Computed values

Q: What does hybrid DFT (HSE06) give for the (010) surface plane of Cd5STe4 (No. 8) (slab thickness = 4.5 Å)?
A: The electron affinity χ is 3.19 eV.

Task: estimate the HISS result for the (100) surface plane of Cd2SnSiP4 (No. 82) (slab thickness = 8.6 Å).
Answer: electron affinity χ 3.92 eV

Q: What does hybrid DFT (HSE06) give for the (110) surface plane of K2MnHgCl6 (No. 2) (slab thickness = 3.6 Å) (remark: not the ground state)?
A: The electron affinity χ is 3.06 eV.

Q: What does HSE06+D3 give for a two-dimensional crystal of AsSe2 (No. 12) (2-layer stack) (remark: doubtful)?
A: The electron affinity χ is 3.88 eV.

Q: What does MS1 give for the (110) surface of Mg2V2O7 (C2/m) (5.0 Å film)?
A: The electron affinity χ is 4.35 eV.

Task: estimate the DFT (r2SCAN) result for the (101) surface plane of CuAlSe2 (No. 84) (slab thickness = 4.2 Å).
Answer: electron affinity χ 3.45 eV

Q: What does DFT (LDA) give for the (11-20) surface plane of 2H delafossite YCuO2 (slab thickness = 8.8 Å)?
A: The electron affinity χ is 2.22 eV.

Task: estimate the PBEsol+D3(BJ) result for the (11-20) surface plane of GaSiO3 (No. 162) (slab thickness = 9.4 Å).
Answer: electron affinity χ 4.04 eV

Task: estimate the MS0 result for a (100)-oriented slab of TaAsO5 (thickness ≈ 10 Å, indices referred to the ordered cell, Se substituted for the outermost O).
Answer: electron affinity χ 4.71 eV

Q: What does WC give for the (001) surface plane of Zn2WO4 (No. 15) (slab thickness = 6.5 Å) (remark: doubtful: the cells may differ in a second way, such as a distortion that only some of them made, so their differences needn't come from the stated change)?
A: The electron affinity χ is 3.22 eV.

Q: What does DFT (LDA) give for the (100) surface plane of HgZnSeTe (No. 31) (slab thickness = 6.4 Å)?
A: The electron affinity χ is 4.04 eV.

Q: What does DFT-PBEsol give for a neutral Cl-on-Br antisite in a sheet of ZrBrCl (36-atom host supercell) (remark: doubtful)?
A: The electron affinity χ is 3.04 eV.

Task: estimate the DFT (r2SCAN) result for the (11-20) surface of CaAl2Si2-type BaMg2As2 (P-3m1) (13.4 Å film).
Answer: electron affinity χ 2.46 eV

Task: estimate the DFT (r2SCAN) result for the (100) surface of Pb3SnSe4 (I4/mmm) (9.1 Å film).
Answer: electron affinity χ 3.62 eV

Task: estimate the r²SCAN+rVV10 result for the (001) surface plane of RbTiSe2 (No. 15) (slab thickness = 8.3 Å).
Answer: electron affinity χ 3.87 eV

Task: estimate the r²SCAN+D3(BJ) result for the (100) surface of CdZn4SeTe4 (Imm2) (4.3 Å film).
Answer: electron affinity χ 2.95 eV